Computed values

When an Ag-for-Ti substitution in FeB-type titanium monosilicide (1 in 16) is calculated with DFT (PBEsol), the substitutional energy is 3.3 eV. We ran HSE06 hybrid DFT on a Sn-for-Al substitution in Ta$_4$NiAl in P4/mcc (1 in 4) and found that its substitutional energy is 0.8 eV. When a Ta-for-vanadium substitution in ZrNbV$_4$ in F$\bar{4}$3m (1 in 16) is calculated with DFT (PBEsol), the substitutional energy is 0.1 eV. We ran r2SCAN+rVV10 on a Sb-for-Se substitution (site 2 of 3) in ordered GeS$_{0.25}$Se$_{0.75}$ in Pc (1 in 12) and found that its substitutional energy is 1.6 eV. We ran BEEF-vdW on a La-for-Ba substitution in BaRh$_2$Zn$_2$ in I4/mmm (1 in 5) (remark: doubtful: it includes the strain energy of another functional's geometry) and found that its substitutional energy is -1.2 eV. When an As-for-Te substitution (4-fold site) in K$_2$Te$_5$ in C2/m (1 in 20) is calculated with r2SCAN+D4 (remark: doubtful), the substitutional energy is 1.0 eV. When Pd substituting for Ni in Ni2VPO7 in Cm (1 in 6) is calculated with r2SCAN meta-GGA (remark: doubtful: a missing or small moment may come from starting with too little spin, or none), the substitutional energy is 2.3 eV. We ran HSE06 hybrid DFT on an As-for-Si substitution in Sc$_3$PdAl$_3$Si$_2$ in P31m (1 in 6) and found that its substitutional energy is -0.3 eV. When a Ta-for-Nb substitution in Sr$_2$NbN$_3$ in C2/c (1 in 4) is calculated with r2SCAN meta-GGA, the substitutional energy is -0.4 eV. When a P-for-Te substitution (next to 1 Cd and 3 Zn) in Cd$_3$HgZn$_2$Te$_6$ in Pm (1 in 12) is calculated with r2SCAN meta-GGA, the substitutional energy is 1.5 eV. We ran DFT (PBEsol) on a Zn-for-Be substitution in BeCN$_2$ in I$\bar{4}$2d (1 in 12) and found that its substitutional energy is 1.7 eV. We ran r2SCAN meta-GGA on a N-for-O substitution in Fe$_3$AuO in Cmcm (1 in 6) and found that its substitutional energy is 2.1 eV. When Al substituting for Sn (site 2 of 3) in AuCu2Sn3 in P-3m1 (1 in 18) is calculated with DFT (PBEsol), the substitutional energy is -0.1 eV. We ran PBEsol+D3 on a Sb-for-Se substitution in ordered Cd$_{0.125}$Zn$_{0.875}$S$_{0.875}$Se$_{0.125}$ in P3m1 (1 in 4) (remark: doubtful: it includes the strain energy of another functional's geometry) and found that its substitutional energy is 2.1 eV. We ran LAK on a Re-for-vanadium substitution in scheelite scandium vanadate (1 in 8) (remark: doubtful: it includes the strain energy of another functional's geometry) and found that its substitutional energy is 3.9 eV. When a Sn-for-As substitution (site 2 of 6) in In$_6$GaPAs$_6$ in Cm (1 in 18) is calculated with HSE06 hybrid DFT (remark: doubtful: it includes the strain energy of another functional's geometry), the substitutional energy is 1.9 eV. When a Ru-for-Fe substitution in perovskite strontium ferrate(IV) (1 in 7) is calculated with r2SCAN+rVV10 (remark: doubtful: it includes the strain energy of another functional's geometry), the substitutional energy is 1.1 eV. When a Rb-for-Na substitution (site 1 of 2) in KNa$_2$SbCl$_6$ in R3 (1 in 8) is calculated with DFT (PBEsol), the substitutional energy is -0.1 eV. When a Cr-for-Zn substitution in wurtzite zinc sulphide (1 in 18) is calculated with SevenNet-0 (machine-learned potential), the substitutional energy is 1.1 eV. When an Au-for-Pd substitution in Ca$_2$PdNi$_3$As$_4$ in P$\bar{4}$m2 (1 in 4) is calculated with AM05 (remark: doubtful: it includes the strain energy of another functional's geometry), the substitutional energy is 0.8 eV. When a Tl-for-Cd substitution (site 5 of 5) in Cd$_5$ZnSe$_5$Te in Pmm2 (1 in 10) is calculated with WC (remark: doubtful: it includes the strain energy of another functional's geometry), the substitutional energy is 0.9 eV. We ran DFT (PBEsol) on a Rh-for-Ag substitution in tetragonal silver indium sulfide (1 in 8) (remark: doubtful) and found that its substitutional energy is 1.4 eV. We ran r2SCAN+D3(BJ)-ATM on a S-for-O substitution (3-fold site) in AgPd$_2$AuO$_4$ in P2/m (1 in 12) and found that its substitutional energy is 0.6 eV. We ran DFT (PBEsol) on a Cu-for-Si substitution in β-yttrium pyrosilicate in C2/m (1 in 6) and found that its substitutional energy is 10.4 eV. When a Br-for-Te substitution in Hf$_6$NiTe$_2$ in P31m (1 in 6) is calculated with TM (remark: doubtful: it includes the strain energy of another functional's geometry), the substitutional energy is 1.8 eV. When a Cd-for-Sc substitution in wolframite-type scandium tantalate in P2/c (1 in 4) is calculated with r2SCAN+D3(BJ)-ATM, the substitutional energy is 8.7 eV. When Fe substituting for Pt in ScHfPt in Pnma (1 in 8) is calculated with r2SCAN meta-GGA, the substitutional energy is 3.2 eV. When a Gd-for-Y substitution in scheelite-type yttrium orthovanadate (1 in 4) is calculated with r2SCAN meta-GGA, the substitutional energy is 0.3 eV. We ran HSE06 hybrid DFT on a Ba-for-Sc substitution in AlB2-type scandium diboride (1 in 8) and found that its substitutional energy is 7.6 eV. When Al substituting for Zn in La2Rh3Zn in R-3m (1 in 4) is calculated with DFT (PBEsol), the substitutional energy is -0.9 eV. When Sb substituting for Cu in ilmenite-type CuVO3 in R-3 (1 in 8) is calculated with MS0 (remark: doubtful: it includes the strain energy of another functional's geometry), the substitutional energy is 0.1 eV. We ran r2SCAN meta-GGA on an Ag-for-Ru substitution in RuAl$_2$ in Fddd (1 in 8) and found that its substitutional energy is 3.5 eV.